SevenNet-l3i5 (machine-learned potential) gives ZrFeMnGe2 in I-4m2 (external pressure of 3 GPa) a mean atomic volume of 15.0 Å^3/atom.